With SevenNet-l3i5 (machine-learned potential), we obtain for Nb6AlSn [Pm-3] (remark: doubtful: the cell and its end members may not have kept one structure) an energy of mixing from Nb3Al and Nb3Sn in the Pm-3n structure of 5.028 meV/atom.